At the r2SCAN meta-GGA level, the 30° partial dislocation of Shockley type in InAs in F-43m (Burgers vector 1/6⟨112⟩, line along ⟨110⟩, glide plane (111), core structure: glide set, with its core atoms paired along the line, dipole array with cores 21 Å apart) (remark: not checked against measurements) shows a minimum relative change in atomic Voronoi volume at the As core, relative to bulk of -4.6 % and an upper limit of the per-atom Voronoi volume change with respect to the perfect crystal, As core of 8.7 %.